Calculated properties

gas-phase ligand exchange Ir(Me-amd)(CO)2 + AlCl3 → IrCl(CO)2 + Al(Me-amd)Cl2, Me-amd: N,N'-dimethylacetamidinate / ωB97X-D3(BJ) / r(Ir–Cl) for the bond formed in the first product 2.23 Å / MBO(Ir–Cl) for the new bond in the first product 0.98 / Hirshfeld charge of Ir in the first product 0.11 e / interatomic distance R(Al-N) of the newly created bond in the second product 1.90 Å / Al-N Mayer BO (bond formed, product 2) 1.46 / charge on the aluminum centre in the second product by Hirshfeld partitioning 0.46 e